Compound  Space group  System  Functional  Remark  Result
C on Si's site near the interface of SiO2 on 4H-SiC(1-100)  -  0.3 Å into the 4H-SiC from interface 2, at a site bonded to 3 C + 1 O  HSE06  one site in one model; a metastable level; includes a wider rearrangement of the stack; this method missed its lab check; includes rebonding  optical transition level for charge +2 → +1 above E_V of 4H-SiC 1.85 eV; structural relaxation energy after vertical charging, q = +2 to q = +1 0.91 eV; 1D configuration coordinate offset ΔQ, charge states +2/+1 15.6 amu^½ Å
ordered Mg₀.₅Zn₀.₅Se  P4̄m2, tetragonal  interstitial nickel (Niᵢ), chemically ordered alloy  r2SCAN+rVV10  a lower state may be missing  number of unpaired electrons per defect of charge +2 2; number of unpaired electrons per defect of charge +1 1; number of unpaired electrons per defect of charge 0 0.0; on-site magnetic moment of Ni in the +2 charge state, integrated over the PAW sphere 1.36 μB; on-site magnetic moment of Ni in the +1 charge state, integrated over the PAW sphere 0.80 μB
Mo  Im-3m  Cd on Mo's site  PBEsol on r2SCAN geometries  not checked against measurements  dissolution energy of Cd, referenced to bulk Cd 1.56 eV
L21 Ni₂HfAl  -  -  r2SCAN + spin-orbit coupling + Boltzmann transport  the same calculation in r2SCAN missed its lab check  intrinsic (phonon-limited) resistivity ρ at 295 K 39.1 uOhm cm; intrinsic (phonon-limited) resistivity ρ at 373 K 49.4 uOhm cm
fluorinated monoclinic HfO2(-111), with 18.3 F per nm²  -  surface Hf atom (bonded to 3 O and 4 F, and to O of the adsorbate; 2.2 Å below the adsorbate-free surface's top heavy atom) beside intact adsorbed W(CO)6, coverage 0.76 per nm²  HSE06 ΔSCF on r2SCAN+rVV10 geometries  its lab check passed, but had no case like this; the surface is metastable, as it has a lower form; a bond of the surface opens; less sure, as electrons probably drifted into a level that the hole pulls down; less sure for a transition metal in a compound  ΔE_B(Hf 4f7/2) relative to the substrate line 1.00 eV
reaction NiCp(NO)* → Ni(cyclo[CCHCHCHCH])(NO)* + H* on Ni-terminated δ-Ni2Si(100) (axes b < a < c) precovered with 15.3 Si per nm²  -  A = 1.05 nm²  harmonic transition-state theory on optB88-vdW//rev-vdW-DF2  the same calculation in rev-vdW-DF2 missed its lab check on clean surfaces' barriers; the surface itself rearranges; an adsorbed state may be short-lived; a lower path, on which other bonds change too, may exist  log10(k_rev/s⁻¹) at 300 °C, per site at unit coverages -10.4
O vacancy near the SiO₂/Si₀.₇₅Ge₀.₂₅(001) interface, with Si₀.₇₅Ge₀.₂₅ strained to Si  -  0.9 Å into the Si0.75Ge0.25 from interface 1, total charge 0, reaction: Si-Si + H2O → Si-OH + H-Si  r2SCAN + transition-state theory with a kT/h prefactor  one path at one site in one model; the bonds that change differ from those named; the reactants have a lower arrangement; not checked against measurements  base-10 logarithm of the zero-point-corrected forward rate in s⁻¹ at 125 °C 9.2; base-10 logarithm of the zero-point-corrected forward rate in s⁻¹ at 400 °C 11.0
BAs (F-43m) with C on 1.56% of the As sites (5.7×10²⁰ cm⁻³)  -  periodic array of neutral dopants, at the undoped r2SCAN lattice, no spin-orbit coupling  TASK on r2SCAN geometries  not checked against measurements  doped-to-undoped band velocity ratio at the Fermi surface, corrected for supercell band folding 0.99; Bloch spectral weight of the unfolded band at the Fermi level E_F 98 %; C-projected weight of the band at E_F 1.1 %; projected weight of the undoped band on the atom to be replaced, at the Fermi surface 0.9 %
bixbyite indium sesquioxide  -  magnesium-fluorine pair (Mg_In–Fᵢ), charge -1, spin 1/2, on the In site with 6 O at a mean 2.18 Å, about C1 symmetry, nucleus: In with 6 O at 2.15 to 2.28 Å and 1 F at 2.16 Å, 2.18 Å from the atom with the most spin  DD-PBE0 on HSE06 geometries  a lower, rearranged state exists  e²Qq/h of ¹¹⁵In -104 MHz; spin-up minus spin-down electron count in the atom's Voronoi cell -0.005 electrons
HfSiO4  I41/amd  Si on Hf's site next to a vacancy of O, charge +1, spin 1/2, about Cs symmetry, nucleus: Si with 5 O at 1.69 to 1.98 Å and 1 Si at 2.54 Å, part of the defect, 4.28 Å from the atom with the most spin  PBEsol on HSE06 geometries  this charge is never the stable one  spin-up minus spin-down electron count in the atom's Voronoi cell 0.011 electrons
Ru atom inserted into amorphous ZrSiO₄  -  averaged over the lowest-energy site in each cell  DD-PBE0 on r2SCAN geometries  not checked against measurements; a learned potential made the glass  transition level (+4/+3) above E_v 1.92 eV; triple donor level (+3/+2) above E_v 2.87 eV; double donor level (+2/+1) above E_v 3.83 eV; donor level (+1/0) above E_v 4.48 eV; acceptor level (0/−1) above E_v 5.15 eV
germanium dangling bond back-bonded to three germanium atoms near the interface of Al₂O₃ with Ge(001)  -  0.7 Å into the Ge from interface 1, the upper (001) face of Ge against Al2O3, total charge 0, reaction: Ge-H → bare Ge + H on a nearby anion  r2SCAN + harmonic transition-state theory  one path at one site in one model; only H's modes are counted, with one too many at the saddle; no tunnelling; not checked against measurements  reverse H/D kinetic isotope effect at 125 °C 3.5; reverse H/D kinetic isotope effect at 400 °C 1.9
[Te(H₂PO₄)(OH)₃] species in an aqueous medium  -  seesaw, singlet, ligand bound by 1 phosphoryl O, protonated at phosphoryl O ×2; ligand, in any protonation state: phosphate  ωB97M-V/SMD//B3LYP-D4 with no outer waters  -  HOMO energy level (E_HOMO) -10.899 eV; LUMO energy level (E_LUMO, potentially a diffuse state) 0.134 eV; implicit solvation energy -212.5 kJ mol⁻¹; molecular electric dipole moment 18.43 D
a Si dangling bond (backed by three O) near the interface of SiO2 on Si(001) (model 4)  -  3.8 Å into the amorphous SiO2 from interface 1, total charge +1, reaction: Si-H + H on an anion → bare Si + H2  r2SCAN + transition-state theory with a kT/h prefactor  one path at one site in one model; the bonds that change differ from those named; the reactants have a lower arrangement; the same calculation in HSE06 missed its lab check  base-10 logarithm of the zero-point-corrected forward rate in s⁻¹ at 125 °C 8.9; base-10 logarithm of the zero-point-corrected forward rate in s⁻¹ at 400 °C 10.8
Pd_W in a-W₆₄B₂₀N₁₆  -  averaged over sites  RPBE on r2SCAN geometries  not checked against measurements; a learned potential made the glass; sites were chosen for an easy hop of the host's atom  binding energy to a neighboring W vacancy (positive = attractive) 0.35 eV; jump barrier into an adjacent tungsten vacancy 0.29 eV; vacancy-hop activation energy relative to W self-diffusion (migration barrier difference minus binding energy) -0.81 eV
H loss from cyclo[CH₂CH₂CH₂CH₂CH₂CH₂CH₂CH₂]* to the surface, giving cyclo[CH₂CH₂CH₂CH₂CH₂CH₂CH₂CH]* + H*, on Ir(100)  -  -  harmonic transition-state theory on optB88-vdW//rev-vdW-DF2  the same calculation in rev-vdW-DF2 missed its lab check on barriers  log₁₀ of the forward rate constant k_f (s⁻¹) at 200 °C 8.0; log₁₀ of the forward rate constant k_f (s⁻¹) at 300 °C 8.8; log₁₀ of the forward rate constant k_f (s⁻¹) at 400 °C 9.4; log10(k_rev/s⁻¹) at 300 °C, per site at unit coverages 6.5; log10 of the reactive sticking coefficient at 300 °C 0.0
MoSi₂ (moly disilicide)  P6₂22, hexagonal  (0001) cleavage, C40, Mo–Si/Mo–Si cleavage, interplanar distance 2.19 Å at the cut  r²SCAN  treated as a metal, though r2SCAN gives it a small gap  traction at a rigid opening displacement of 1.05 Å 24.5 GPa; traction at a rigid opening displacement of 1.4 Å 15.1 GPa; traction at a rigid opening displacement of 1.9 Å 6.40 GPa; traction at a rigid opening displacement of 2.6 Å 2.25 GPa; traction at a rigid opening displacement of 3.6 Å 0.63 GPa
InGaZnO₄ (amorphous, surface OH: 6.9 nm⁻²)  -  band of the Ga-O stretch of O bonded to Ga and Si (mixed with the antisymmetric Si-O stretch of O bonded to Ga and Si; the higher in wavenumber of 2 such; one mode per cell) at the reacting site after the step O-H* + O-SiMe2(NMe2)* → (O)2SiMe2* + HNMe2 (earlier: SiMe2(NMe2)2 binds at O-H and loses NMe2 as HNMe2), simulation cell of 1.2 nm²  GGA-PBEsol  not checked against measurements; one small patch, and a learned potential made the glass; the product may have lower forms  IR intensity per cell from the dynamic dipole normal to the surface 3.4 km/mol
HfSi₂ (hafnium disilicide)  Cmcm, orthorhombic  freestanding [001]-oriented nanowire, 1.3 nm in diameter,, wire stoichiometry Hf₁₀Si₂₀, 30 atoms in the 1D unit cell  PBEsol on rescaled r2SCAN geometries  not checked against measurements  per-atom excess energy E_exc vs. bulk (0 K) 0.624 eV per atom; (E − E_bulk)/A at 0 K (A the nominal surface area) 2.04 J/m²
reaction Ru(cymene)(chd)(g) + 2/3 O3(g) → Ru(s) + cyclo[C(C(CH2)(CH3))CHCHC(CH3)CHCH](g) + C6H6(g) + 2 H2O(g)  -  chd: 1,3-cyclohexadiene, cymene: p-cymene  ωB97M(2) with measured sublimation enthalpies  the same calculation in ωB97M-V missed its lab check  reaction enthalpy at 298 K -5.19 eV
ordered Hf₀.₅Zr₀.₅O₂  Pc, monoclinic  nitrogen-titanium pair (NO–TiHf), polar orthorhombic phase, Hf and Zr in alternate (001) planes, charge 0, spin 1/2, on the O site with 2 Hf and 1 Zr at a mean 2.11 Å, about C1 symmetry, nucleus: O with 2 Hf at 2.03 to 2.16 Å and 1 Zr at 2.16 Å, 2.69 Å from the atom with the most spin  HSE06  this charge is never the stable one  ¹⁷O HFC principal value A_ii (lowest in magnitude) -6.09 MHz; ¹⁷O HFC principal value A_ii (second largest in magnitude) -6.15 MHz; ¹⁷O HFC principal value A_ii (greatest in magnitude) -25.6 MHz; core-polarisation term of the isotropic ¹⁷O HFCC 5.22 MHz
bare Ag(111)  -  ordered monolayer of the phosphonic acid C12H27O3P (R-PO(OH)2 → RPO3* + H2, R = dodecyl), 3.97 molecules per nm², 2 per cell  r2SCAN+rVV10 on rev-vdW-DF2 geometries  not checked against measurements  reaction energy per molecule relative to the uncoated surface and gas-phase molecules (negative = favorable) -0.97 eV; substrate work function before coating 4.55 eV
amorphous gallium zinc oxide (1:5 Ga:Zn) with one O replaced by F  -  averaged over sites  HSE06  a learned potential made the glass; not checked against measurements  Fermi level, counted upwards from the conduction band minimum, at which the ion takes two electrons and parts into a neutral O vacancy and a distant ion (charge +1) 0.23 eV
NbB2  P6/mmm  Fe migration by the interstitial mechanism  r²SCAN  -  Bader atomic charge of iron in the transition-state configuration -0.28 e; transition-state iron magnetic moment 0 μB; relaxation volume ΔV_rel at the transition state 16.5 Å^3; shortest Fe-B interatomic distance at the saddle point 1.95 Å; shortest Fe-Nb interatomic distance at the saddle point 1.96 Å